DFT results

| Crystal | Space group | System | Functional | Remark | Trap level Et − Ev (0/+) [eV] | Trap depth Ec − Et (0/+) [eV] | Trap level Et − Ev (-/0) [eV] | Trap depth Ec − Et (-/0) [eV] |
|---|---|---|---|---|---|---|---|---|
| 2H-MoS2 | P6_3/mmc | rhodium-on-molybdenum substitution | HSE06 hybrid DFT | less sure for a partly filled d or f shell | 0.28 | 1.17 | 0.68 | 0.77 |